| Formula | System | Method | Remark | Result |
|---|---|---|---|---|
| ZrO<sub>2</sub> in the tetragonal P42/nmc structure with Y replacing 6.25% of the cations, charge-balanced by vacancies on 1.56% of the O sites | Zr<sub>30</sub>Y<sub>2</sub>O<sub>63</sub> SQS supercell, one configuration, matched to the polar phase's (111) plane at +2% biaxial strain, own lowest-energy orientation | r²SCAN+rVV10 | the tetragonal cell is distorted, and is tetragonal only on average | effective number of nearest neighbors of Y 7.6; average bond length of Y 2.327 Å; effective number of nearest neighbors of Zr 6.4; average bond length of Zr 2.148 Å; effective number of nearest neighbors of O 3.3; average bond length of O 2.157 Å |
| tetragonal (P42/nmc) Hf0.5Zr0.5O2 with Y on 6.25% of the cation sites and compensating vacancies on 1.56% of the O sites | clamped to the polar phase's (001) plane at -1% biaxial strain, in its own lowest orientation, one quasi-random Hf15Zr15Y2O63 cell | r²SCAN+rVV10 | - | effective number of nearest neighbors of Y 7.6; average bond length of Y 2.307 Å; effective number of nearest neighbors of Hf 6.5; average bond length of Hf 2.130 Å; effective number of nearest neighbors of Zr 6.8; average bond length of Zr 2.154 Å |
| Hf<sub>0.5</sub>Zr<sub>0.5</sub>O<sub>2</sub>:Y (Pca2₁, 12.5% cation-site substitution, 3.12% of O sites vacant for charge balance) | (111)-oriented film at 0% biaxial strain, single Hf<sub>14</sub>Zr<sub>14</sub>Y<sub>4</sub>O<sub>62</sub> special quasirandom structure | r²SCAN+rVV10 | - | effective number of nearest neighbors of Y 6.8; average bond length of Y 2.288 Å; effective number of nearest neighbors of Hf 6.5; average bond length of Hf 2.122 Å; effective number of nearest neighbors of Zr 6.6; average bond length of Zr 2.144 Å |